With rev-vdW-DF2, we obtain for MoCl4 adsorbed on Si-terminated Mo3Si(110) precovered with 5.9 I per nm² (1.35 nm² cell) a longest Mo-Cl bond length within the adsorbate of 2.27 Å.